| Crystal | Theory | Calculated minimum direct band gap [eV] |
|---|---|---|
| hexagonal LiZnSb | HSE06 hybrid DFT | 1.06 |